Simulation summary

r2SCAN+rVV10 gives a Cl atom (bonded to 2 Hf of the surface) of the adsorbed product of the step MoO2Cl2 → MoO2Cl* + Cl* on clean m-HfO2(-111) (adsorbed at an areal density of 0.76/nm²) (remark: the product may have lower forms) a length of the shortest bond from chlorine to surface hafnium of 2.57 Å, a max. Cl-Hf bond length (adsorbate-substrate) of 2.94 Å and a z coordinate relative to the highest non-hydrogen atom of the slab without adsorbate of 0.9 Å.